Calculations on Pt2AuZn7 [P3m1] with r2SCAN yield an interband ε2 (3 eV) of 8.5 and an interband ε2 (5 eV) of 4.5.
With r2SCAN, we obtain for Ir2V4CN [P-3m1] an interband ε2 (3 eV) of 18 and an interband ε2 (5 eV) of 11.
With r2SCAN, we obtain for Ca3MgAg4 [P4/mmm] an interband ε2 (3 eV) of 2.2 and an interband ε2 (5 eV) of 3.1.
Calculations on Ag2RhLa3 [Cmmm] with r2SCAN yield an interband ε2 (3 eV) of 11 and an interband ε2 (5 eV) of 6.4.
With r2SCAN, we obtain for Sn3InBa2 [Cm] an interband ε2 (3 eV) of 17 and an interband ε2 (5 eV) of 6.2.
With r2SCAN, we obtain for MgSc2YN [P4/mmm] an interband ε2 (0.5 eV) of 20, an interband ε2 (0.75 eV) of 21, an interband ε2 (1 eV) of 20, an interband ε2 (1.25 eV) of 17, an interband ε2 (1.5 eV) of 15 and an interband ε2 (2 eV) of 15.
Calculations on ErLiGe [P-62m] with r2SCAN yield an interband ε2 (3 eV) of 15 and an interband ε2 (5 eV) of 6.8.
With r2SCAN, we obtain for Ca2PtSn [P21/m] an interband ε2 (3 eV) of 8.9 and an interband ε2 (5 eV) of 6.0.
With r2SCAN, we obtain for ZnRhCa [Pnma] an interband ε2 (0.5 eV) of 46, an interband ε2 (0.75 eV) of 34, an interband ε2 (1 eV) of 29, an interband ε2 (1.25 eV) of 26, an interband ε2 (1.5 eV) of 23 and an interband ε2 (2 eV) of 17.
Calculations on Ga5CuO8 [F-43m] with r2SCAN yield an interband ε2 (0.5 eV) of 2.8, an interband ε2 (0.75 eV) of 0.87, an interband ε2 (1 eV) of 0.47, an interband ε2 (1.25 eV) of 0.33, an interband ε2 (1.5 eV) of 0.27 and an interband ε2 (2 eV) of 0.17.
With r2SCAN, we obtain for Fe2CrV3 [P4/mmm] an interband ε2 (0.5 eV) of 47, an interband ε2 (0.75 eV) of 41, an interband ε2 (1 eV) of 30, an interband ε2 (1.25 eV) of 26, an interband ε2 (1.5 eV) of 24 and an interband ε2 (2 eV) of 24.
With r2SCAN, we obtain for Cu3Y2Si [Pmm2] an interband ε2 (3 eV) of 6.1 and an interband ε2 (5 eV) of 8.1.
Calculations on BiGaSr2As [P21/m] with r²SCAN+rVV10 yield an interband ε2 (3 eV) of 10 and an interband ε2 (5 eV) of 7.9.
Calculations on CoMoTaTi [F-43m] with r2SCAN yield an interband ε2 (3 eV) of 26 and an interband ε2 (5 eV) of 15.
With r2SCAN, we obtain for HfZr2InC [P4/mmm] an interband ε2 (3 eV) of 24 and an interband ε2 (5 eV) of 8.0.
With r2SCAN, we obtain for Zn3Ir2Sr [Cmcm] an interband ε2 (0.5 eV) of 75, an interband ε2 (0.75 eV) of 51, an interband ε2 (1 eV) of 30, an interband ε2 (1.25 eV) of 17, an interband ε2 (1.5 eV) of 14 and an interband ε2 (2 eV) of 13.